Computed values

the asymmetric 52.2° grain boundary (5 -11 3)/(-5 -9 7) (Σ31) in fcc Ir / PBEsol+SOC + Landauer transport (remark: the same calculation in r2SCAN missed its lab check) / resistance–area product (RA): 0.606 fΩ m² / mean electron reflection probability for incidence from the (5 -11 3) grain: 54.5 % / mean electron reflection probability for incidence from the (-5 -9 7) grain: 52.6 % / Landauer conductance per unit area: 0.8830 ×10¹⁵ S/m²